Computed values

amorphous SiO2 with 4.1 OH per nm², reaction [C2H3O2]* + Ta(NMe2)5 → NMe2* + [C2H3O2]Ta(NMe2)4 (Ta(NMe2)5 = pentakis(dimethylamido)tantalum) at a full inhibitor layer of acetic acid (bound by AcOH + OH* → C2H3O2* + H2O; 3.4 per nm²), less one molecule per cell,, 1.45 nm² cell, gas at 10 Pa by transition-state theory on HSE06-D3(BJ)//r2SCAN+rVV10 (remark: not checked against measurements; an unconfirmed saddle; one patch of a glass that a learned potential made; the separated products may be too high; the slab has a lower form; with estimated vibrations) -> log10 of the net rate per site in s⁻¹, ignoring competing reactions (150 °C) -12.8, log10 of the net rate per site in s⁻¹, ignoring competing reactions (250 °C) -10.9, log10 of the net rate per site in s⁻¹, ignoring competing reactions (350 °C) -9.7